DEVSIM and ngspice, from AMSET on HSE06's bands run on PbSe4 (P21) finished: ring-oscillator gate delay t_pd = 6.0 ps, ring oscillator energy per stage per cycle = 2.60 fJ